Simulation summary

crystal & system & functional & remark & result \\
\hline
Co transport along the (10$\bar{1}$1)/[1$\bar{2}$10] symmetric tilt grain boundary in hexagonal close-packed Ru & - & RPBE & the same calculation in r2SCAN missed its lab check & energy difference between substitutional Co and the most stable state of Co there 0.00 eV; energy difference between the substitutional Co–vacancy pair on Ru sites and the most stable state of Co there 1.90 eV; energy of the Co interstitial/interstitialcy relative to the lowest-energy Co configuration there 3.88 eV \\
migration of cobalt in the plane of the coincidence interface between Cu(111) and the Ti-terminated (111) face of TiN & 4:3 lattice match, 30° rotation, strains of -2.4% and -2.4% in TiN & r²SCAN & this method missed its lab check; an idealized interface & energy difference between substitutional Co and the most stable state of Co there 0.00 eV \\
Co diffusion along the symmetrical [1$\bar{1}$0] tilt boundary (Σ = 3, (112) boundary plane) in face-centred cubic Cu & - & PBEsol & the same calculation in r2SCAN missed its lab check & energy difference between substitutional Co and the most stable state of Co there 0.00 eV \\